Simulation summary

Crystal, Space group, System, Method, Remark, Result
trigonal Ta5NbC3, P3m1, "W replacing Ta (site 4 of 5), substitution level 1/20", DFT (PBEsol), -, energy of substitution 0.73 eV
tetragonal CaCo2B2N (100) surface, I4/mmm, 6.9 Å thick layer, rMS-RPBEl, doubtful: it includes the strain energy of another functional's geometry, E_surf 1.90 J m-2